Calculated properties

N replacing O in A-lanthana was studied in HSE06 (remark: the host may rearrange around N_O(+2)), where its (2+/0) CTL above the VBM equals 1.93 eV and its (2+/0) CTL below the CBM equals 3.38 eV.
Within HSE06, Cl on S's site in NdCuS2 in P21/c (site 4e at 0.09 0.73 0.5) (remark: 4f levels left out) is found to have a (+/0) CTL above the VBM of 2.05 eV and a (+/0) CTL below the CBM of 0.02 eV.
Ba replacing K in As2InK2Li in Cmce, No. 64 (site 8f at 0 0.17 0.73) was studied in HSE06, where its (+/0) CTL above the VBM equals 1.40 eV and its (+/0) CTL below the CBM equals 0.02 eV.
Within r2SCAN, O replacing P complexed with S replacing P in GaP (gallium phosphide) (remark: the host may rearrange around O_P–S_P(0)) is found to have a (2+/0) CTL above the VBM of 0.55 eV.
Within HSE06, a missing As atom in AsBaFMg in P4/nmm, No. 129 (remark: further charges may be stable) is found to have a (3+/2+) CTL above the VBM of 0.02 eV, a (3+/2+) CTL below the CBM of 2.18 eV, a (2+/+) CTL above the VBM of 0.52 eV, a (2+/+) CTL below the CBM of 1.68 eV, a (+/0) CTL above the VBM of 1.97 eV and a (+/0) CTL below the CBM of 0.23 eV.
Al on Si's site next to a vacancy of O in alpha-quartz SiO2 in P3221 was studied in PBE0, where its (+/−) CTL above the VBM equals 4.28 eV.
Pb on Bi's site in Ba2BiSbO6 in R-3 was studied in HSE06, where its (+/−) CTL above the VBM equals 0.92 eV and its (+/−) CTL below the CBM equals 1.95 eV.
Bi vacancy in Hf2RuPdBi2 in I-42d was studied in r2SCAN with HSE06 band edges, where its (+/0) CTL above the VBM equals 0.41 eV and its (+/0) CTL below the CBM equals 0.15 eV.